{"compound": "coccinite (mercury(II) iodide)", "method": "DD-RSH-CAM with spin-orbit coupling", "computed Eg [eV]": 2.36, "observed": "band gap 2.13 eV (300 K)"}
{"compound": "Mn2As", "space_group": "P4/nmm", "method": "r2SCAN", "computed Eg [eV]": 0.00}
{"compound": "CsSbAsF7", "space_group": "P1, No. 1", "method": "PBE0", "computed Eg [eV]": 6.63}
{"compound": "K2LiWSb3O12", "space_group": "P312, No. 149", "method": "HSE06", "computed Eg [eV]": 3.20}
{"compound": "LaIrS3", "space_group": "Cmcm", "method": "r2SCAN", "computed Eg [eV]": 0.91}
{"compound": "2H beta-gallium(II) selenide", "method": "HSE06", "computed Eg [eV]": 1.81, "observed": "band gap 2.09 eV (hexagonal)"}
{"compound": "GaRhO3 (gallium rhodium oxide)", "space_group": "R-3, No. 148", "method": "HSE06", "computed Eg [eV]": 3.35}
{"compound": "Pb2CdWO6 (lead cadmium tungsten oxide)", "space_group": "R3, No. 146", "method": "HSE06", "computed Eg [eV]": 3.78}
{"compound": "ScCl3", "space_group": "R-3", "method": "HSE06", "computed Eg [eV]": 5.17}
{"compound": "Rb2AgAsCl6", "space_group": "Fm-3m, No. 225", "method": "HSE06", "computed Eg [eV]": 2.15}
{"compound": "AlSbO3", "space_group": "R-3", "method": "HSE06", "computed Eg [eV]": 3.83}
{"compound": "NiZrS2 (nickel zirconium sulfide)", "space_group": "P3m1, No. 156", "method": "HSE06", "computed Eg [eV]": 0.54}
{"compound": "beryllium imide (BeNH)", "space_group": "P4/nmm, No. 129", "method": "HSE06", "computed Eg [eV]": 4.68}
{"compound": "ThBeB", "space_group": "P-6m2", "method": "PBE", "computed Eg [eV]": 0.00}
{"compound": "ordered Ag2Se0.5S0.5", "space_group": "Amm2, No. 38", "method": "HSE06", "computed Eg [eV]": 1.62}
{"compound": "HoBi2RhO6 (holmium bismuth rhodium oxide)", "space_group": "R3, No. 146", "method": "r2SCAN", "remark": "4f levels left out", "computed Eg [eV]": 1.65}